We ran DFT-r2SCAN on Co1 Ni3 S4 in P-43m, No. 215 and found that its magnetization M is 0.19 Bohr magnetons per atom.
When LaAgSi in P63mc is calculated with DFT-r2SCAN, the average Bader volume per La atom is 22.7 Å^3, the average Bader volume per Ag atom is 22.9 Å^3 and the average Bader volume per Si atom is 25.4 Å^3.